Simulation summary

With r2SCAN ΔSCF on r2SCAN+rVV10 geometries, we obtain for a surface Al atom (bonded to 3 O, and to Cl of the adsorbate; 1.7 Å below the adsorbate-free surface's top heavy atom) beside reacted BCl3 (split into BCl2 (on O) and Cl (on Al)) on hydroxylated (0001)-oriented α-Al₂O₃ slab with 5.1 singly coordinated and 5.1 bridging OH groups per nm² (adsorbate coverage of 0.73 per nm²) (remark: its lab check passed, but had no case like this; other products may be lower) a core-level Al 2p3/2 binding-energy shift (relative to the substrate's own line) of -0.01 eV, an initial-state part of the Al 2p3/2 shift (relative to the substrate's own line) of -0.26 eV and a final-state (screening) part of the Al 2p3/2 shift (relative to the substrate's own line) of 0.25 eV.